* B₂H₆ on O-precovered Mo(110) (half monolayer, threefold hollows, 2×1 periodicity), 0.89 intact molecules per nm²: rev-vdW-DF2 (remark: at best metastable, as a reacted form is lower in r2SCAN+rVV10) shortest bond from adsorbate H to surface Mo 2.13 Å